Simulation summary

The point defect Ta_i in zinc-blende GaAs (charge +1, spin 1, about C3v symmetry, nucleus: As with 4 Ga at 2.45 to 2.59 Å and 1 Ta at 2.89 Å, 2.89 Å from the atom with the most spin, mean of 3 alike) was studied in hybrid DFT (HSE06) (remark: the isotropic part lacks core polarization; in a test radical the isotropic part was over 25% off the all-electron value), where its ⁷⁵As A-tensor principal value closest to zero equals -0.37 MHz, its intermediate-magnitude principal value of the ⁷⁵As hyperfine tensor equals -18.5 MHz and its largest-magnitude principal value of the ⁷⁵As hyperfine tensor equals -27.7 MHz.